trippkeite CuAs₂O₄
functional: PBE
frequency of the highest optical mode at Γ with LO–TO splitting: 734 cm-1

YVO4 (I41/amd)
functional: r²SCAN
frequency of the highest optical mode at Γ with LO–TO splitting: 968 cm-1

monoclinic ZrS₃ (P2₁/m)
functional: RPBE
frequency of the highest optical mode at Γ with LO–TO splitting: 526 cm-1

AlSb
functional: r²SCAN
frequency of the highest optical mode at Γ with LO–TO splitting: 334 cm-1
LO(Γ) frequency: 334 cm-1
experiment: zone-centre LO phonon = 340 cm⁻¹ (zincblende)

rock-salt BaO (Fm-3m)
functional: r²SCAN
frequency of the highest optical mode at Γ with LO–TO splitting: 404 cm-1
LO(Γ) frequency: 404 cm-1
experiment: zone-centre LO phonon = 13.02 THz (rock salt, 300 K, inelastic neutron scattering)

rock-salt NbC (Fm3̄m)
functional: BLYP
remark: the same as without the splitting, since it is a metal in BLYP
frequency of the highest optical mode at Γ with LO–TO splitting: 473 cm-1

rock-salt LaS
functional: LDA
remark: the same as without the splitting, since it is a metal in LDA
frequency of the highest optical mode at Γ with LO–TO splitting: 275 cm-1

alpha-GaTe
functional: BLYP
remark: it relaxed far from the starting structure
frequency of the highest optical mode at Γ with LO–TO splitting: 252 cm-1